| Formula | Symmetry | Case | Method | Remark | Isotropic ¹⁴N hyperfine coupling a [MHz] | Axial ¹⁴N hyperfine coupling b (A∥ = a + 2b) [MHz] | Quadrupole coupling eQVzz/h of ¹⁴N [MHz] | Net spin on the atom (in its Voronoi cell) [electrons] |
|---|---|---|---|---|---|---|---|---|
| β-trisilicon tetranitride | - | Mg_Si-O_N, charge +1, spin 1, on the N site with 3 Si at a mean 1.74 Å, about C1 symmetry, nucleus: N with 2 Si at 1.74 Å and 1 Mg at 1.97 Å, with the most spin | DD-PBE0 on HSE06 geometries | - | 11.7 | 17.7 | 4.78 | 0.734 |
| disilicon dinitride oxide (Si2N2O) | Cmc2_1, #36 | Vac_O-Vac_Si, charge 0, spin 1, about C1 symmetry, nucleus: N with 2 Si at 1.70 to 1.71 Å, 3.0 Å from the atom with the most spin | PBEsol on HSE06 geometries | the ground state is unsure | 19.6 | 13.4 | 3.35 | 0.646 |